Calculated properties

formula & symmetry & system & functional & E$_{vac}$ − E$_F$ [eV] \\
\hline
Mo2 Zn1(10$\bar{1}$0) surface & #164 & 11.5 Å film & HSE06 & 3.80 \\